Calculated properties

* CuGePSe [R3m, no. 160]: r2SCAN ε2^inter(0.5 eV) 7.4, ε2^inter(0.75 eV) 6.5, ε2^inter(1 eV) 7.8, ε2^inter(1.25 eV) 8.8, ε2^inter(1.5 eV) 7.6, ε2^inter(2 eV) 4.7